Simulation summary

unsupported slab model of β-Ga2O3(001) built from 3 cation layers of the C2/m crystal, pristine surface, indexed using lattice parameters 12.2, 3.0 and 5.8 Å
functional: r²SCAN+rVV10
remark: not checked against measurements; it may have no barrier to the lower form; only metastable
tensile surface stress along the 3.04 Å in-plane lattice vector (compression negative): 0.02 N/m
tension-positive surface stress at right angles to the cell's 3.04 Å side: 1.85 N/m
unsigned shear surface stress along the cell's 3.04 Å side: 0.58 N/m